Calculated properties

Crystal  Space group  Case  Theory  Remark  Result
Y2AuZn16 intermetallic  R3m, No. 160  (0001) facet  RPBE  on the YZn3 side of (0001), next to Y and Zn  DFT-RPBE CO dissociation barrier relative to the adsorbed molecule 1.16 eV; dissociative adsorption barrier of gas-phase CO (RPBE) 0.51 eV; final-state energy EFS for CO dissociation (adjacent fragments, RPBE) -0.96 eV; RPBE energy of the CO dissociation transition state relative to the gas-phase molecule and clean surface 0.513 eV
Hf4BN2  R-3m  (10-17) surface  RPBE  on (10−17), next to Hf  DFT-RPBE CO dissociation barrier relative to the adsorbed molecule 0.56 eV